Computed values

crystal	system	method	remark	activation barrier relative to the adsorbed state [eV]	E_TS relative to separated reactants [eV]	E_a,rev (from adsorbed products) [eV]	overall barrier height, largest energy difference between any state and a later, higher one, counting desorption [eV]
alpha-cristobalite SiO₂ (101) surface, single silanol coverage 4.9 /nm²	reaction O-WF5* + H2O → O-WF4(OH)* + HF (co-reactant's ligand exchange; following O-H* + WF6 → O-WF5* + HF; the grafted W is bonded to one O of the surface), 1.63 nm² cell	rev-vdW-DF2//r2SCAN+rVV10	r2SCAN+rVV10 missed its lab check on barriers	0.87	0.18	0.00	0.87